First-principles data

When a (103) slab of Ba2BiF2 (I4/mmm) is calculated with r²SCAN, the surface energy is 0.45 J/m2.

We ran r²SCAN on a (10-17) slab of Co3Os4 (R-3m) and found that its surface energy is 2.43 J/m2.

We ran r²SCAN on a (100) slab of Y8N7 (Fm-3m) and found that its surface energy is 1.08 J/m2.

When a (100) slab of Ti3Si2 (P4/mbm) is calculated with r²SCAN, the surface energy is 2.38 J/m2.

We ran r²SCAN on a (1-10) slab of Mg4Mn5Te3O18 (P-1) and found that its surface energy is 0.90 J/m2.

We ran r²SCAN on a (001) slab of FePd15Se32 (P-1) and found that its surface energy is 0.51 J/m2.

We ran r²SCAN on a (01-12) slab of ErCu4Be (R3m) and found that its surface energy is 1.70 J/m2.

When a (110) slab of Ta3Sn (Pm-3n) is calculated with r²SCAN, the surface energy is 2.22 J/m2.

When a (111) slab of Y4As3 (I-43d) is calculated with r²SCAN+D4, the surface energy is 1.24 J/m2.

We ran r²SCAN+rVV10 on a (10-17) slab of geikielite (MgTiO3) (R-3) and found that its surface energy is 1.39 J/m2.

We ran r²SCAN on a (110) slab of Cr3B4 (Immm) and found that its surface energy is 2.61 J/m2.

When a (211) slab of LiAlGeTe4 (I-4) is calculated with r²SCAN+rVV10, the surface energy is 0.51 J/m2.